{"formula": "Mn2OSe", "sg": "P-4m2", "xc": "r²SCAN+rVV10", "highest magnetic moment on any atom [μB]": 3.74, "J_s [T]": 0.00, "min(E_non-FM) − E_FM [meV per magnetic atom]": -336}
{"formula": "RaSrTh2O6", "sg": "P21/m", "xc": "r²SCAN", "E_f [eV per atom]": -3.58}
{"formula": "LaCo3Ni2", "sg": "P6/mmm", "xc": "r²SCAN+rVV10", "E_f [eV per atom]": -0.03}
{"formula": "LiZr2Sb3", "sg": "P-4m2", "xc": "r²SCAN", "volume per atom [Å³/atom]": 23.0}
{"formula": "Ta3C2N", "sg": "P63/mmc", "xc": "r²SCAN", "crystal density [g/cm^3]": 14.62, "energy above the convex hull of competing phases [meV/atom]": 19, "atomization energy per atom [eV per atom]": 8.21, "density of states at the Fermi level [per eV per atom]": 0.14}
{"formula": "NaHgBi", "sg": "P63/mmc", "xc": "r²SCAN", "net magnetization [Bohr magnetons per atom]": 0.00}
{"formula": "Rb2CuO2", "sg": "Immm", "xc": "r²SCAN", "E_f [eV per atom]": -1.12}
{"formula": "2H-BaMnO3", "sg": "P63/mmc", "xc": "r²SCAN", "calculated smallest direct band-gap energy E_g,dir [eV]": 2.75}
{"formula": "CsHoS2", "sg": "I4/mcm", "xc": "r²SCAN+rVV10", "crystal density [g/cm^3]": 4.74, "energy above the convex hull of competing phases [meV/atom]": 266}
{"formula": "KAlS2", "sg": "P212121", "xc": "r²SCAN+rVV10", "calculated smallest direct band-gap energy E_g,dir [eV]": 4.39}
{"formula": "β-TiBr3", "sg": "P63/mcm", "xc": "r²SCAN+U+rVV10", "highest magnetic moment on any atom [μB]": 0.80, "J_s [T]": 0.00, "min(E_non-FM) − E_FM [meV per magnetic atom]": -150}
{"formula": "HgBrCl", "sg": "Cmc21", "xc": "HSE06", "calculated smallest direct band-gap energy E_g,dir [eV]": 3.70}
{"formula": "LaHfSbO6", "sg": "P-6c2", "xc": "HSE06", "calculated smallest direct band-gap energy E_g,dir [eV]": 5.22}
{"formula": "ZnWN2", "sg": "P63mc", "xc": "r²SCAN", "crystal density [g/cm^3]": 10.96, "energy above the convex hull of competing phases [meV/atom]": 26, "atomization energy per atom [eV per atom]": 5.18}
{"formula": "Pb2ZnTeO6", "sg": "R-3", "xc": "r²SCANh", "net magnetization [Bohr magnetons per atom]": 0.00}
{"formula": "NiF4", "sg": "Cmce", "case": "non-spin-polarized", "xc": "r²SCAN+U", "crystal density [g/cm^3]": 4.07, "density of states at the Fermi level [per eV per atom]": 0.525}
{"formula": "Ca2Pd2Cd", "sg": "Immm", "xc": "r²SCAN", "E_f [eV per atom]": -0.68}
{"formula": "Y2TiAl3", "sg": "R-3m", "xc": "r²SCAN", "volume per atom [Å³/atom]": 21.0}
{"formula": "Th3C2S2", "sg": "R-3m", "xc": "r²SCAN+rVV10", "E_f [eV per atom]": -1.05}
{"formula": "In2Se2S", "sg": "R3m", "xc": "r²SCAN+rVV10", "crystal density [g/cm^3]": 5.30, "energy above the convex hull of competing phases [meV/atom]": 2, "atomization energy per atom [eV per atom]": 3.46}
{"formula": "Sr2BiNiO6", "sg": "I4/m", "xc": "r²SCAN", "volume per atom [Å³/atom]": 12.9}
{"formula": "BiAs2Te3I3", "sg": "C2/m", "xc": "r²SCAN+rVV10", "E_f [eV per atom]": -0.16}
{"formula": "Be2(PO4)F", "sg": "P21", "xc": "r²SCAN", "crystal density [g/cm^3]": 2.69, "atomization energy per atom [eV per atom]": 5.70}
{"formula": "TcO(SO4)", "sg": "C2/c", "xc": "r²SCAN", "volume per atom [Å³/atom]": 12.1}